First-principles data

According to DFT (PBE), BaCuSF (space group P4/nmm) has a net magnetization of 0.00 μB/atom.
According to DFT (r2SCAN), PrMnNi$_{4}$ (space group F-43m) (remark: 4f moments left out) has a net magnetization of 0.96 μB/atom.
According to r²SCAN+rVV10, In$_{2}$BrCl (space group Amm2) has a net magnetization of 0.00 μB/atom.
At the DFT (r2SCAN) level, Mg$_{2}$Mn$_{3}$CrO$_{8}$ (space group C2/m) shows a net magnetization of 0.07 μB/atom.
According to r²SCAN+rVV10, K$_{2}$AgAs (space group Cmcm) has a net magnetization of 0.00 μB/atom.
At the r²SCAN+rVV10 level, tetragonal β-Bi$_{2}$O$_{3}$ shows a net magnetization of 0.00 μB/atom.
At the DFT (r2SCAN) level, Mn2Ir2Al (space group R-3m) shows a net magnetization of 0.02 μB/atom.
According to DFT (r2SCAN), LaZrSiH (space group P4/nmm) has a net magnetization of 0.00 μB/atom.
According to DFT (r2SCAN), ReCoNi$_{2}$ (space group Pmmn) has a net magnetization of 0.00 μB/atom.
At the hybrid DFT (HSE06) level, KFeF$_{4}$ (space group Cmcm) shows a net magnetization of 0.00 μB/atom.
According to r²SCAN+D4, H$_{3}$SI (space group R3m) has a net magnetization of 0.00 μB/atom.
At the hybrid DFT (HSE06) level, chalcopyrite LiInS$_{2}$ shows a net magnetization of 0.00 μB/atom.
At the r²SCAN+U level, Na$_{2}$ZnO$_{2}$ (space group C2/c) shows a net magnetization of 0.00 μB/atom.
According to DFT (r2SCAN), Rb$_{7}$CuF$_{9}$ (space group P4/mmm) (remark: the magnetic order is undecided) has a net magnetization of 0.06 μB/atom.
At the DFT (r2SCAN) level, Cu$_{10}$Te$_{4}$S$_{13}$ (space group I-42m) shows a net magnetization of 0.00 μB/atom.
According to DFT (r2SCAN), ThFeSbN (space group P4/nmm) has a net magnetization of 0.00 μB/atom.